Simulation summary

At the TPSS level, silver telluride (Ag2Te) in Cmce (remark: doubtful: it includes the strain energy of another functional's geometry) shows an energy of formation of 0.05 eV per atom. Experimentally, Ag2Te (P21/c) has a formation enthalpy of -37.24 kJ/mol, or -0.1287 eV/atom.

At the PW91 level, Mg2TiGeO6 in R3 (under biaxial strain of -3% in the (0001) plane) shows a computed smallest direct gap of 3.619 eV.

According to SevenNet-0 (machine-learned potential), tantalum molybdenum nitride (Ta3Mo3N4) in P4mm (-0.5% [110] uniaxial strain) has a lowest optical phonon at the zone centre (negative if imaginary) of 33.47 cm⁻¹.

According to SevenNet-0 (machine-learned potential), the Zr-Nb-Mn compound ZrNbMn in Imma (remark: doubtful: it relaxed to a cell whose proportions differ from the given one's by over 8%) has a volume of 17.3 Å³ per atom.